Computed values

LuAlO3 (space group Pnma) (temperature: 350) was studied in r2SCAN, where its r2SCAN Boltzmann-transport lattice thermal conductivity κl along the best-conducting direction at 350 K equals 9.62 W/mK, its κL (avg., isotopically pure, 350 K, r2SCAN-BTE) equals 9.25 W/mK, its Γ_4ph/Γ_total of heat-carrying phonons at 350 K (r2SCAN, BTE) equals 6.1 %, its Λ50 at 350 K (phonon BTE, r2SCAN) equals 68.3 nm, its lattice thermal conductivity along the a axis at 350 K from the Boltzmann transport equation with r2SCAN equals 8.57 W/mK and its κph(350 K) parallel to b from the Peierls–Boltzmann equation at the r²SCAN level equals 9.62 W/mK.